With r2SCAN, we obtain for NbVPt4 [Pmmm, no. 47] a Nb-site Vzz of 3.59 ×10²¹ V/m², an asymmetry parameter η of the Nb EFG tensor of 0.95, an abs(CQ) for Nb of 27.8 MHz, a Nb NQR frequency ν_NQR (highest line) of 4.27 MHz, a V-site Vzz of 2.67 ×10²¹ V/m² and an asymmetry parameter η of the V EFG tensor of 0.67. Calculations on Bi2CdO6 [P321, no. 150] with r2SCAN yield a Cd-site Vzz of 1.90 ×10²¹ V/m² and an asymmetry parameter η of the Cd EFG tensor of 0.63. Calculations on NaAlVF6 [P-31c, no. 163] with r2SCAN+U yield a Na-site Vzz of 0.00 ×10²¹ V/m², an Al-site Vzz of 0.41 ×10²¹ V/m², an asymmetry parameter η of the Al EFG tensor of 0.00, an abs(CQ) for Al of 1.46 MHz, an Al NQR frequency ν_NQR (highest line) of 0.438 MHz and a V-site Vzz of 1.45 ×10²¹ V/m². Calculations on C20H13N3S [P-1, no. 2] with r2SCAN+rVV10 yield a S-site Vzz of 17.7 ×10²¹ V/m², an asymmetry parameter η of the S EFG tensor of 0.88, an abs(CQ) for S of 29.8 MHz and a S NQR frequency ν_NQR (highest line) of 16.7 MHz. With r2SCAN, we obtain for CaNiAgGe2 [I-4m2, no. 119] a Ca-site Vzz of 0.02 ×10²¹ V/m², a Ni-site Vzz of 0.31 ×10²¹ V/m², an asymmetry parameter η of the Ni EFG tensor of 0.00, an abs(CQ) for Ni of 1.22 MHz, a Ni NQR frequency ν_NQR (highest line) of 0.611 MHz and an Ag-site Vzz of 2.19 ×10²¹ V/m². Calculations on tetragonal MoO2 with r2SCAN+U yield a Mo-site Vzz of 10.7 ×10²¹ V/m², an asymmetry parameter η of the Mo EFG tensor of 0.97, an abs(CQ) for Mo of 5.67 MHz, a Mo NQR frequency ν_NQR (highest line) of 1.51 MHz, an O-site Vzz of 1.01 ×10²¹ V/m² and an asymmetry parameter η of the O EFG tensor of 0.49. Calculations on Sc3Mg3PdPt2 [P-62m, no. 189] with r2SCAN yield a Sc-site Vzz of 2.10 ×10²¹ V/m², an asymmetry parameter η of the Sc EFG tensor of 0.28, an abs(CQ) for Sc of 11.2 MHz, a Sc NQR frequency ν_NQR (highest line) of 2.38 MHz, a Mg-site Vzz of -0.42 ×10²¹ V/m² and an asymmetry parameter η of the Mg EFG tensor of 0.23. Calculations on HfSnO3 [R-3] with r2SCAN+rVV10 yield a Hf-site Vzz of 13.9 ×10²¹ V/m², an asymmetry parameter η of the Hf EFG tensor of 0.00, an abs(CQ) for Hf of 1134 MHz, a Hf NQR frequency ν_NQR (highest line) of 243 MHz, a Sn-site Vzz of -19.0 ×10²¹ V/m² and an asymmetry parameter η of the Sn EFG tensor of 0.00.